First-principles data

Q: What does HSE06 give for a silicon antisite on the nitrogen site in β-Si₃N₄ (P6₃/m) (charge +2, spin 1/2, on the N site with 3 Si at a mean 1.73 Å, about C1 symmetry, nucleus: N with 3 Si at 1.70 to 1.76 Å, 2.76 Å from the atom with the most spin)?
A: The ¹⁴N principal hyperfine coupling constant (smallest in magnitude) is 10.5 MHz, the principal component of A(¹⁴N) with the second-largest magnitude is 10.7 MHz, the principal ¹⁴N hyperfine coupling constant of largest magnitude is 29.2 MHz and the core-polarization correction to the ¹⁴N Fermi-contact hyperfine coupling is -5.92 MHz.